DFT results

La-doped tetragonal (P42/nmc) ZrO2 with La on 6.25% of cation sites and compensating vacancies on 1.56% of O sites, lattice-matched to the polar phase's (001) plane under -1% biaxial strain, own minimum-energy orientation, cation disorder from a single Zr30La2O63 SQS by r²SCAN+rVV10 -> mass density 6.147 g/cm3, effective frequency of the polar lattice vibrations 212 cm⁻¹
wurtzite aluminum nitride in P63mc, P at the Al position, charge -3, spin 1/2, about C1 symmetry, nucleus: N with 4 Al at 1.85 to 1.94 Å, 3.07 Å from the atom with the most spin by hybrid DFT (HSE06) (remark: this charge is never the stable one) -> isotropic hyperfine parameter A_iso of ¹⁴N 15.8 MHz, b(¹⁴N) in A∥ = a + 2b 1.89 MHz, ¹⁴N nuclear quadrupole coupling constant -0.26 MHz, asymmetry parameter of the electric-field-gradient (EFG) tensor 0.31, atomic spin population (Voronoi partitioning) 0.043 electrons, net s-electron spin within the atom's projector augmented-wave sphere 0.005 electrons
gas-phase reaction SnMe3(NCO) → SnMe3 + NCO by ωB97M-V//PBE0-D3(BJ) (remark: not checked against measurements) -> BDE at 298 K 405.4 kJ mol⁻¹, ΔG (298 K, 1 bar) 361 kJ mol⁻¹, ΔG (500 K, 1 bar) 329 kJ mol⁻¹, ΔG (700 K, 1 bar) 297 kJ mol⁻¹
sapphire (aluminum oxide), C at the O position, charge -1, spin 1/2, about C2 symmetry, nucleus: Al with 1 C at 1.88 Å and 5 O at 1.88 to 2.06 Å, 1.88 Å from the atom with the most spin, mean of 2 alike by hybrid DFT (HSE06) (remark: the isotropic part lacks core polarization) -> isotropic component of the aluminum-27 hyperfine interaction -12.0 MHz, ²⁷Al dipolar hyperfine coupling b (A∥ = a_iso + 2b) 3.62 MHz